DFT results

V substituting for Ti in Ti3Pt (space group Pm-3n) (1 in 24) was studied in r²SCAN, where its unit-cell edge length a equals 5.012 Å, its average of the 14 shortest interatomic distances from the doping site equals 2.893 Å and its change in cell volume per atom equals -0.622 %. Within r²SCAN, Ge incorporated on the Cu sublattice (GeCu) in tetragonal Cu1 In1 Te2 (space group I4̄2d) (1 in 8) is found to have a unit-cell edge length a of 6.299 Å, a unit-cell parameter c of 12.66 Å, an average of the 4 shortest interatomic distances from the doping site of 2.894 Å and a change in cell volume per atom of 3.527 %. Within GGA-PBEsol, Au substituting for Ni (site 4 of 4) in Fe3Co2Ni7 (space group Pmmm) (7.14% Au) is found to have a unit-cell edge length a of 3.488 Å, a b-axis lattice constant of 3.548 Å, a unit-cell parameter c of 10.56 Å, an average of the 12 shortest interatomic distances from the doping site of 2.532 Å and a change in cell volume per atom of 3.161 %. Within r²SCAN, Ta incorporated on the Nb sublattice (TaNb) in a sheet of As1 Nb1 Se5 (1 in 4) is found to have a unit-cell edge length a of 3.604 Å, a b-axis lattice constant of 11.03 Å, a vertical height h between the lowest and highest atoms of 7.537 Å, an average of the 8 shortest interatomic distances from the doping site of 2.680 Å and a relative change in area per atom of 0.169 %. As incorporated on the Ga sublattice (AsGa) in cubic Co1 Ga1 Mn2 (space group F4̄3m) (1 in 8) was studied in r²SCAN, where its unit-cell edge length a equals 5.910 Å, its average of the 8 shortest interatomic distances from the doping site equals 2.542 Å and its change in cell volume per atom equals 0.892 %. Na substituting for Hf in Hf2ZrIr9 (space group P4/mmm) (1 in 4) was studied in r²SCAN, where its unit-cell edge length a equals 3.944 Å, its unit-cell parameter c equals 11.78 Å, its average of the 12 shortest interatomic distances from the doping site equals 2.771 Å and its change in cell volume per atom equals -0.595 %. Within r²SCAN, cubic Ba2 O6 Sn1 Ti1 (space group Fm3̄m) is found to have a unit-cell edge length a of 8.132 Å, a ρ_calc of 6.635 g/cm3, a mean nearest-neighbor separation of 2.173 Å and a mean separation ⟨d⟩ between barium and its 12 closest neighbors of 2.876 Å. BaMg2 (space group P63/mmc) was studied in r²SCAN, where its unit-cell edge length a equals 6.658 Å and its unit-cell parameter c equals 10.56 Å. Experimentally, it has a = 6.64, c = 10.66 Å (C14).